{"formula": "monoclinic AgInW2O8", "sg": "No. 13", "case": "(010) surface plane", "xc": "r2SCAN+rVV10", "electron affinity at the semilocal level [eV]": 3.94, "semilocal IP [eV]": 6.25}
{"formula": "NaCa7V8O16", "sg": "C2/m", "xc": "HSE06", "ρ [g/cm^3]": 4.41, "energy above the lowest-energy combination of other phases [meV atom⁻¹]": 20}